Calculated properties

Calculations on Ga$_4$Nb$_5$ [P6$_3$/mcm] (r2SCAN-optimized geometry) with r2SCAN + Boltzmann transport with a constant relaxation time (remark: this method missed its lab check on Hall coefficients for a constant mean free path; the mean Hall coefficient's sign depends on the scattering that is assumed) yield an ordinary Hall coefficient R$_0$ at 295 K in a weak field parallel to a (negative for electron-like carriers) of 3.58 ×10⁻¹⁰ m³/C, a low-field ordinary Hall coefficient R$_H$ at 295 K for B ∥ c of -10.8 ×10⁻¹⁰ m³/C and an ordinary R$_H$ at 295 K (low-field limit, directional average, negative if electron-like) of -1.22 ×10⁻¹⁰ m³/C.

With LAK + Boltzmann transport with a constant relaxation time, we obtain for Ga$_5$Zr$_3$ [Cmcm] (r2SCAN-relaxed structure, b < a < c) (remark: the same calculation in r2SCAN missed its lab check on Hall coefficients for a constant mean free path) an ordinary Hall coefficient R$_0$ at 295 K in a weak field parallel to a (negative for electron-like carriers) of 6.84 ×10⁻¹⁰ m³/C, a 295 K ordinary Hall coeff. (low field, B along b, − for electrons, + for holes) of 4.19 ×10⁻¹⁰ m³/C, a low-field ordinary Hall coefficient R$_H$ at 295 K for B ∥ c of 4.21 ×10⁻¹⁰ m³/C and an ordinary R$_H$ at 295 K (low-field limit, directional average, negative if electron-like) of 5.08 ×10⁻¹⁰ m³/C.

With PBEsol + Boltzmann transport with a constant mean free path, we obtain for barium metal (Ba) [Im$\bar{3}$m] (r2SCAN-optimized geometry) (remark: the same calculation in r2SCAN missed its lab check; the structure isn't fully relaxed) an ordinary low-field Hall coefficient R$_H$ at 295 K (negative for electrons) of 9.12 ×10⁻¹⁰ m³/C.

Calculations on AlTa$_3$C$_2$ MAX phase (r2SCAN-optimized geometry) with r2SCAN + Boltzmann transport with a constant relaxation time (remark: this method missed its lab check on Hall coefficients for a constant mean free path) yield an ordinary Hall coefficient R$_0$ at 295 K in a weak field parallel to a (negative for electron-like carriers) of 0.800 ×10⁻¹⁰ m³/C, a low-field ordinary Hall coefficient R$_H$ at 295 K for B ∥ c of -66.0 ×10⁻¹⁰ m³/C and an ordinary R$_H$ at 295 K (low-field limit, directional average, negative if electron-like) of -21.5 ×10⁻¹⁰ m³/C.

With r2SCAN + Boltzmann transport with a constant relaxation time, we obtain for Ti5Si3 [P63/mcm] (r2SCAN structure) (remark: this method missed its lab check on Hall coefficients for a constant mean free path) an ordinary Hall coefficient R$_0$ at 295 K in a weak field parallel to a (negative for electron-like carriers) of 0.194 ×10⁻¹⁰ m³/C, a low-field ordinary Hall coefficient R$_H$ at 295 K for B ∥ c of 6.34 ×10⁻¹⁰ m³/C and an ordinary R$_H$ at 295 K (low-field limit, directional average, negative if electron-like) of 2.24 ×10⁻¹⁰ m³/C.

Calculations on YPd2O4 [I41/a] (r2SCAN structure) with PBEsol + Boltzmann transport with a constant mean free path (remark: the same calculation in r2SCAN missed its lab check; the mean Hall coefficient's sign depends on the scattering that is assumed; so anisotropic that a polycrystal's value can lie far from the mean) yield an ordinary Hall coefficient R$_0$ at 295 K in a weak field parallel to a (negative for electron-like carriers) of 6.13 ×10⁻¹⁰ m³/C, a low-field ordinary Hall coefficient R$_H$ at 295 K for B ∥ c of 1.49 ×10⁻¹⁰ m³/C and an ordinary R$_H$ at 295 K (low-field limit, directional average, negative if electron-like) of 4.58 ×10⁻¹⁰ m³/C.

Calculations on Li2Sr3 [P42/mnm] (r2SCAN structure) with PBEsol + Boltzmann transport with a constant mean free path (remark: the same calculation in r2SCAN missed its lab check; the structure isn't fully relaxed; the mean Hall coefficient's sign depends on the scattering that is assumed) yield an ordinary Hall coefficient R$_0$ at 295 K in a weak field parallel to a (negative for electron-like carriers) of 11.8 ×10⁻¹⁰ m³/C, a low-field ordinary Hall coefficient R$_H$ at 295 K for B ∥ c of -12.8 ×10⁻¹⁰ m³/C and an ordinary R$_H$ at 295 K (low-field limit, directional average, negative if electron-like) of 3.58 ×10⁻¹⁰ m³/C.

With HSE06 + Boltzmann transport with a constant mean free path, we obtain for InPdLu [P$\bar{6}$2m] (r2SCAN-optimized geometry) (remark: the same calculation in r2SCAN missed its lab check; the mean Hall coefficient's sign depends on the scattering that is assumed; so anisotropic that a polycrystal's value can lie far from the mean) an ordinary Hall coefficient R$_0$ at 295 K in a weak field parallel to a (negative for electron-like carriers) of 0.432 ×10⁻¹⁰ m³/C, a low-field ordinary Hall coefficient R$_H$ at 295 K for B ∥ c of -2.25 ×10⁻¹⁰ m³/C and an ordinary R$_H$ at 295 K (low-field limit, directional average, negative if electron-like) of -0.463 ×10⁻¹⁰ m³/C.

Calculations on AlPd$_5$I$_2$ [I4/mmm] (r2SCAN-optimized geometry) with r2SCAN + Boltzmann transport with a constant mean free path (remark: this method missed its lab check; without dispersion, so weakly bound layers or chains may lie too far apart; so anisotropic that a polycrystal's value can lie far from the mean) yield an ordinary Hall coefficient R$_0$ at 295 K in a weak field parallel to a (negative for electron-like carriers) of -3.23 ×10⁻¹⁰ m³/C, a low-field ordinary Hall coefficient R$_H$ at 295 K for B ∥ c of -4.48 ×10⁻¹⁰ m³/C and an ordinary R$_H$ at 295 K (low-field limit, directional average, negative if electron-like) of -3.64 ×10⁻¹⁰ m³/C.

Calculations on BiReO4 [Cmcm] (r2SCAN structure, axes a < c < b) with r2SCAN + SOC + Boltzmann transport with a constant relaxation time (remark: the same calculation in r2SCAN missed its lab check on Hall coefficients for a constant mean free path; the mean Hall coefficient's sign depends on the scattering that is assumed; so anisotropic that a polycrystal's value can lie far from the mean; numerically unsure, as it hardly conducts in one direction) yield an ordinary Hall coefficient R$_0$ at 295 K in a weak field parallel to a (negative for electron-like carriers) of 6.23 ×10⁻¹⁰ m³/C, a 295 K ordinary Hall coeff. (low field, B along b, − for electrons, + for holes) of 0.227 ×10⁻¹⁰ m³/C, a low-field ordinary Hall coefficient R$_H$ at 295 K for B ∥ c of -2.34 ×10⁻¹⁰ m³/C and an ordinary R$_H$ at 295 K (low-field limit, directional average, negative if electron-like) of 1.37 ×10⁻¹⁰ m³/C.

With PBEsol + Boltzmann transport with electron-phonon scattering, we obtain for bcc sodium (remark: the same calculation in r2SCAN missed its lab check on Hall coefficients for a constant mean free path) an ordinary low-field Hall coefficient R$_H$ at 295 K (negative for electrons) of -2.27 ×10⁻¹⁰ m³/C and a μ$_{Hall}$ (T = 295 K, e-ph scattering only) of 63 cm²/(V s).

With LAK + Boltzmann transport with a constant relaxation time, we obtain for Nb4NiSi [P4/mcc] (r2SCAN structure) (remark: the same calculation in r2SCAN missed its lab check on Hall coefficients for a constant mean free path; so anisotropic that a polycrystal's value can lie far from the mean) an ordinary Hall coefficient R$_0$ at 295 K in a weak field parallel to a (negative for electron-like carriers) of 2.90 ×10⁻¹⁰ m³/C, a low-field ordinary Hall coefficient R$_H$ at 295 K for B ∥ c of 0.152 ×10⁻¹⁰ m³/C and an ordinary R$_H$ at 295 K (low-field limit, directional average, negative if electron-like) of 1.99 ×10⁻¹⁰ m³/C.

With LAK + Boltzmann transport with a constant mean free path, we obtain for Bi$_2$Rh [P$\bar{1}$] (crystal structure from r²SCAN, cell edges a, b, c in order of increasing length) (remark: the same calculation in r2SCAN missed its lab check; without dispersion, so weakly bound layers or chains may lie too far apart; a component's sign depends on the scattering that is assumed) an ordinary R$_H$ at 295 K (low-field limit, directional average, negative if electron-like) of 13.3 ×10⁻¹⁰ m³/C.

Calculations on monoclinic cobalt diantimonide [P2$_1$/c] (r2SCAN-relaxed structure, b < a < c) with r2SCAN + Boltzmann transport with a constant relaxation time (remark: this method missed its lab check on Hall coefficients for a constant mean free path; a component's sign depends on the scattering that is assumed) yield an ordinary R$_H$ at 295 K (low-field limit, directional average, negative if electron-like) of 149 ×10⁻¹⁰ m³/C.

With RPBE + Boltzmann transport with electron-phonon scattering, we obtain for β-LiPb [Pm-3m] (remark: the same calculation in r2SCAN missed its lab check on Hall coefficients for a constant mean free path; the lattice has imaginary phonons at 295 K in one or more functionals; may not be converged; the phonons aren't converged) an ordinary low-field Hall coefficient R$_H$ at 295 K (negative for electrons) of -0.096 ×10⁻¹⁰ m³/C and a μ$_{Hall}$ (T = 295 K, e-ph scattering only) of 0.63 cm²/(V s).

Calculations on MnP-type tungsten phosphide [Pnma] (r2SCAN-relaxed structure, b < a < c) with r2SCAN + SOC + Boltzmann transport with a constant relaxation time (remark: the same calculation in r2SCAN missed its lab check on Hall coefficients for a constant mean free path; so anisotropic that a polycrystal's value can lie far from the mean) yield an ordinary Hall coefficient R$_0$ at 295 K in a weak field parallel to a (negative for electron-like carriers) of -1.45 ×10⁻¹⁰ m³/C, a 295 K ordinary Hall coeff. (low field, B along b, − for electrons, + for holes) of -5.19 ×10⁻¹⁰ m³/C, a low-field ordinary Hall coefficient R$_H$ at 295 K for B ∥ c of 2.87 ×10⁻¹⁰ m³/C and an ordinary R$_H$ at 295 K (low-field limit, directional average, negative if electron-like) of -1.25 ×10⁻¹⁰ m³/C.